{"formula": "CrRh", "sg": "#51", "xc": "r²SCAN", "average QTAIM charge of Cr [e]": 0.82, "average QTAIM charge of Rh [e]": -0.82}
{"formula": "Ba6PdAg", "sg": "R-3", "xc": "r²SCAN", "Ag local moment [μB]": -0.04}
{"formula": "Li2Pb(OH)6", "sg": "#14", "xc": "r²SCAN", "energy separation between the two highest valence bands [eV]": 0.00}
{"formula": "Sr5Al5Sb", "sg": "P-6m2", "xc": "r²SCAN", "plasma energy [eV]": 0.56, "root mean square (RMS) electron velocity on the Fermi surface [×10⁵ m/s]": 2.45, "ρ0λ product [×10⁻¹⁶ Ω m²]": 419, "minimum plasma frequency [eV]": 0.54, "ωp,max [eV]": 0.60, "product of bulk resistivity and mean free path (ρ0λ) along the optimal axis [×10⁻¹⁶ Ω m²]": 398}
{"formula": "Tb6FeSb2", "sg": "#189", "xc": "r2SCAN+rVV10", "remark": "4f moments left out", "normalized volume derivative of the magnetic moment, (V/M)(dM/dV)": 0.87, "inverse volume compressibility [GPa]": 63.4}
{"formula": "CuAsTe3", "sg": "#36", "xc": "r2SCAN+rVV10", "stiffness matrix element C44 [GPa]": 19.0, "stiffness matrix element C55 [GPa]": 3.5, "stiffness matrix element C66 [GPa]": 21.0}
{"formula": "Ag8Zn2Sn", "sg": "#12", "xc": "r²SCAN", "closest Ag–Zn contact distance [angstrom]": 2.58, "closest Ag–Sn contact distance [angstrom]": 2.77}
{"formula": "La2NiGe", "sg": "#11", "xc": "r²SCAN", "formation energy [eV per atom]": -0.61}
{"formula": "alpha-TbB3O6", "xc": "r²SCAN", "formation energy [eV per atom]": -2.98}
{"formula": "Sr5Mg2", "sg": "#15", "xc": "r²SCAN", "resistivity × MFP, worst axis [×10⁻¹⁶ Ω m²]": 98.5}
{"formula": "CaIrAl", "sg": "Pbcm", "xc": "r²SCAN", "imaginary dielectric function ε2 (interband only) at 0.5 eV": 59, "imaginary dielectric function ε2 (interband only) at 0.75 eV": 28, "imaginary dielectric function ε2 (interband only) at 1 eV": 21, "imaginary dielectric function ε2 (interband only) at 1.25 eV": 22, "imaginary dielectric function ε2 (interband only) at 1.5 eV": 19, "imaginary dielectric function ε2 (interband only) at 2 eV": 18}
{"formula": "xenotime-type DyAsO4", "xc": "r²SCAN", "remark": "4f levels left out", "band-gap shift per unit pressure [meV/GPa]": 41.1, "computed ∂Eg/∂(ln V) [eV]": -5.88, "computed volume deformation potential of the minimum direct band gap [eV]": -5.88, "inverse volume compressibility [GPa]": 143}
{"formula": "Mn3C2", "sg": "#167", "xc": "r²SCAN", "normalized volume derivative of the magnetic moment, (V/M)(dM/dV)": 0.75, "inverse volume compressibility [GPa]": 241}
{"formula": "SrCa3N2Br2", "sg": "Pm", "xc": "r²SCAN", "closest Ca–N contact distance [angstrom]": 2.44, "closest Sr–N contact distance [angstrom]": 2.58, "closest Ca–Br contact distance [angstrom]": 3.06}
{"formula": "Nd3Ga5O12", "sg": "Ia-3d", "xc": "r²SCAN", "conduction-band density-of-states effective mass [mₑ]": 0.34, "effective conduction band density of states (300 K) [cm⁻³]": 5.1e+18, "energy difference between the first and second conduction bands [eV]": 0.80, "hole mass [mₑ]": 7.5, "mh* (DOS) [mₑ]": 11, "effective density of states in the valence band at 300 K [cm⁻³]": 9.3e+20}
{"formula": "Ba3Zn2(BO3)3F", "sg": "#62", "xc": "r2SCAN shifted to the HSE06 gap", "direct absorption onset at α = 1 μm⁻¹ [eV]": 6.01, "computed absorption onset relative to the band gap [eV]": 0.59, "direct absorption onset at α = 10 μm⁻¹ [eV]": 7.06, "direct absorption coefficient at 589 nm [per μm]": 0.00, "ideal PCE at 0.5 μm absorber thickness (direct transitions only) [%]": 0.0}
{"formula": "CrCoP2", "sg": "#26", "xc": "r²SCAN", "normalized volume derivative of the magnetic moment, (V/M)(dM/dV)": 2.51, "inverse volume compressibility [GPa]": 159}
{"formula": "BaLa2F8", "sg": "#123", "xc": "r2SCAN shifted to the HSE06 gap", "refractive index n (λ → ∞)": 1.48, "optical dielectric constant": 2.19, "n(589 nm)": 1.49, "static electronic birefringence": 0.003, "589 nm birefringence": 0.003, "Abbe number": 89}
{"formula": "V5Mo", "sg": "#65", "xc": "r²SCAN", "resistivity × MFP, worst axis [×10⁻¹⁶ Ω m²]": 8.91}
{"formula": "Sc2TiPd9", "sg": "P4/mmm", "xc": "r²SCAN", "L*": 80, "CIE a*": 3, "CIE 1976 b* coordinate": -4, "CIELAB chroma C*": 5}
{"formula": "RbNaAs2O6", "sg": "C2/c", "xc": "r²SCAN", "average volume per atom [Å³/atom]": 16.3}
{"formula": "WTeSe3I", "sg": "P-1", "xc": "r2SCAN+rVV10", "shortest Se–Se distance [angstrom]": 2.46, "closest Te–Se contact distance [angstrom]": 2.54, "closest W–Se contact distance [angstrom]": 2.55, "closest Se–I contact distance [angstrom]": 3.04}
{"formula": "Ba2Sr2BiSbO", "sg": "#107", "xc": "r2SCAN+rVV10", "electron effective mass in the ab plane [mₑ]": 0.16, "me* along c [mₑ]": 1.0}
{"formula": "K3ZnCl5", "sg": "I4/mcm", "xc": "r2SCAN+rVV10", "average QTAIM charge of K [e]": 0.87, "average QTAIM charge of Zn [e]": 1.16, "average QTAIM charge of Cl [e]": -0.75}